{"compound": "monoclinic SnZnGe₂O₆", "space_group": "No. 15", "system": "(010) surface, d_slab = 10.2 Å", "method": "HISS", "remark": "doubtful: it includes the strain energy of another functional's geometry", "surface energy [J/m2]": 0.82}